Computed values

Crystal & Space group & Method & Result \\
\hline
Mg2Tl & P-62m & r2SCAN & reflectance (λ = 450 nm) 78 %; reflectance (λ = 550 nm) 77 %; reflectance (λ = 633 nm) 75 %; reflectance (λ = 650 nm) 75 % \\
Ag$_{3}$Ca$_{2}$F$_{8}$ & C2/m & r2SCAN & mean Bader atomic volume of silver 15.8 Å3; mean Bader atomic volume of calcium 11.6 Å3; mean Bader atomic volume of fluorine 13.5 Å3 \\
RhIr2Al3 & P4/mmm & r2SCAN & elastic shear modulus 127 GPa; elastic modulus 323 GPa; lateral contraction ratio ν 0.28; density 11.8 g/cc; modulus of hydrostatic compression 240 GPa; universal anisotropy factor A$_{U}$ 0.04 \\
Ba2AmS6 & P42/nmc & r2SCAN+rVV10 & electron effective mass in the ab plane 3.6 mₑ; effective electron mass in the c direction 9.6 mₑ \\